Simulation summary

Q: What does DFT (r2SCAN) give for tetragonal Y₂Pt₂Ga (P4/mbm, #127)?
A: The ΔEf is -1.13 eV/atom.

Q: What does DFT (r2SCAN) give for a neutral Sc vacancy (site 2 of 3) in LaSc3Zn4 (P4/mmm) (32-atom cell)?
A: The displacement d_max of the most displaced host atom is 0.248 Å.

Q: What does DFT (PBEsol) give for Fe substituting for Cu in IrCuIn4 (Fmmm) (1 in 4)?
A: The substitution energy E_sub is 0.39 eV.

Q: What does DFT (r2SCAN) give for a Cd-on-In substitution in cubic ZrAuIn (F4̄3m, #216) (substituted fraction x = 1/8) (remark: doubtful: the moment doesn't fit the electron count, so bands are partly filled on this k-mesh)?
A: The total magnetic moment per cell is 0.637 Bohr magnetons and the largest atomic spin magnetic moment is 0.084 Bohr magnetons.

Q: What does DFT (PBEsol) give for monoclinic MgZrTiO₅ (C2/m, #12)?
A: The theoretical energy gap is 3.00 eV.

Q: What does rVV10 give for Mo2Re2S5Te3 (Pm)?
A: The near-Fermi-level density of states (DOS, window half-width ≈ 0.4 eV) is 0.453 states/eV per atom.

Q: What does DFT (r2SCAN) give for the (0001) surface of Nb3C2 (R-3c) (15.0 Å film)?
A: The work function is 4.75 eV.

Q: What does DFT (r2SCAN) give for monoclinic CoPdNi₄ (C2/m, #12)?
A: The near-Fermi-level density of states (DOS, window half-width ≈ 0.4 eV) is 1.048 states/eV per atom, the spin polarization near EF is -72.83 % and the largest atomic spin magnetic moment is 1.984 Bohr magnetons.

Task: estimate the DFT (PBEsol) result for a (100) slab of MnPd₂Ga (thickness ≈ 8 Å, indexed as {110} in the underlying tetragonal cell, Cd substituted for the outermost Ga).
Answer: net magnetic moment μ 1.08 μB/atom

Q: What does WC give for Ag substituting for Ta (11-fold site) in Ta5Si3 (Fmmm) (1 in 20) (remark: doubtful: it includes the strain energy of another functional's geometry)?
A: The substitution energy E_sub is 2.53 eV.

Task: estimate the DFT (r2SCAN) result for a Pb-on-Sn substitution in tetragonal ordered Sn₀.₁₂₅Ge₀.₆₂₅Si₀.₂₅ (I4̄, #82) (substituted fraction x = 1/5).
Answer: substitution energy E_sub 0.54 eV

Q: What does hybrid DFT (HSE06) give for trigonal Pu₂O₂S (P3̄m1, #164)?
A: The theoretical energy gap is 0.18 eV.